Computed values

Calculations on tetragonal V<sub>2</sub>ReAl [P4<sub>2</sub>/mmc, No. 131] with PBEsol+DMFT yield a largest screened d-shell local moment in the paramagnetic phase of 0.139 μB, a largest instantaneous d-shell magnetic moment of 1.868 μB and an effective mass enhancement of 1.214.
Calculations on monoclinic Fe<sub>2</sub>Mn [C2/m, No. 12] (+3% uniaxial strain along [010]) with PBEsol+DMFT yield a largest screened d-shell local moment in the paramagnetic phase of 0.801 μB, a largest instantaneous d-shell magnetic moment of 2.220 μB and an effective mass enhancement of 2.060.
Calculations on tetragonal CrRh<sub>2</sub>In [I4/mmm, No. 139] with PBEsol+DMFT yield a largest screened d-shell local moment in the paramagnetic phase of 3.214 μB and a largest instantaneous d-shell magnetic moment of 3.523 μB.
With PBEsol+DMFT, we obtain for orthorhombic SrTi<sub>2</sub>O<sub>4</sub> [Cmcm, No. 63] a largest screened d-shell local moment in the paramagnetic phase of 0.251 μB, a largest instantaneous d-shell magnetic moment of 1.330 μB and an effective mass enhancement of 1.498.
Calculations on orthorhombic Ba<sub>3</sub>Mn<sub>2</sub>O<sub>5</sub> [Immm, No. 71] (on the lattice of Ba3Cu2O5) with PBEsol+DMFT yield a largest screened d-shell local moment in the paramagnetic phase of 4.693 μB and a largest instantaneous d-shell magnetic moment of 4.726 μB.
Calculations on tetragonal GdMnRuSn<sub>2</sub> [I-4m2, No. 119] with PBEsol+DMFT yield a largest screened d-shell local moment in the paramagnetic phase of 3.261 μB and a largest instantaneous d-shell magnetic moment of 3.468 μB.
Calculations on SnMn₂YSi [No. 107] (+2% uniaxial strain along [110], other dimensions held) with PBEsol+DMFT yield a largest screened d-shell local moment in the paramagnetic phase of 2.414 μB and a largest instantaneous d-shell magnetic moment of 2.904 μB.
Calculations on orthorhombic ordered Hf<sub>0.75</sub>Ti<sub>0.25</sub>O<sub>2</sub> [Cmmm, No. 65] with PBEsol+DMFT yield a largest screened d-shell local moment in the paramagnetic phase of 0.000 μB and a largest instantaneous d-shell magnetic moment of 1.137 μB.
With PBEsol+DMFT, we obtain for 1T-VS2 [P-3m1] (-1.5% biaxial strain in the (10-10) plane) a largest screened d-shell local moment in the paramagnetic phase of 0.346 μB, a largest instantaneous d-shell magnetic moment of 1.817 μB and an effective mass enhancement of 1.345.
Calculations on orthorhombic Mn<sub>3</sub>B<sub>4</sub> [Immm, No. 71] (-1% biaxial strain in the (010) plane) with PBEsol+DMFT yield a largest screened d-shell local moment in the paramagnetic phase of 1.112 μB, a largest instantaneous d-shell magnetic moment of 2.140 μB and an effective mass enhancement of 2.743.
With PBEsol+DMFT, we obtain for V7Ir [I4/mmm] a largest screened d-shell local moment in the paramagnetic phase of 0.275 μB, a largest instantaneous d-shell magnetic moment of 1.901 μB and an effective mass enhancement of 1.268.
Calculations on Co4Ni3Ga [I4/mmm] (+0.5% biaxial strain in the (001) plane) with PBEsol+DMFT yield a largest screened d-shell local moment in the paramagnetic phase of 0.894 μB, a largest instantaneous d-shell magnetic moment of 1.618 μB and an effective mass enhancement of 2.353.
Calculations on monoclinic Cr<sub>5</sub>NiTe<sub>8</sub> [P2/m, No. 10] (-0.5% biaxial strain in the (001) plane) with PBEsol+DMFT yield a largest screened d-shell local moment in the paramagnetic phase of 3.432 μB and a largest instantaneous d-shell magnetic moment of 3.656 μB.
Calculations on cubic Pd<sub>3</sub>Se<sub>4</sub> [Fd-3m, No. 227] (on the lattice of Mn3Se4) with PBEsol+DMFT yield a largest screened d-shell local moment in the paramagnetic phase of 0.050 μB, a largest instantaneous d-shell magnetic moment of 0.966 μB and an effective mass enhancement of 1.069.
Calculations on Mo2FeB2 [P4/mbm] (+2.4% biaxial strain in the (110) plane) with PBEsol+DMFT yield a largest screened d-shell local moment in the paramagnetic phase of 1.676 μB and a largest instantaneous d-shell magnetic moment of 2.246 μB.
With PBEsol+DMFT, we obtain for ZnTi2O4 [Fd-3m] (+2% biaxial strain in the (111) plane) a largest screened d-shell local moment in the paramagnetic phase of 0.504 μB, a largest instantaneous d-shell magnetic moment of 1.369 μB and an effective mass enhancement of 1.827.